First-principles data

When the (110) YScAgCu surface in P4mm, No. 99 (9.5 Å thick film) is calculated with r2SCAN+SOC, the vacuum work function is 3.3 eV. When the (010) Ti₅WGe₂Si₂ surface in Cmmm, No. 65 (6.5 Å thick film) is calculated with optB88-vdW, the vacuum work function is 3.9 eV. When the (110) surface of VMnAl2 in F-43m (4.1 Å film) is calculated with DFT-LDA (remark: doubtful), the vacuum work function is 4.3 eV. We ran HSE06 hybrid DFT on the (100) surface of Ti2PtNi2 in P4/mbm (10.1 Å film) and found that its vacuum work function is 3.9 eV.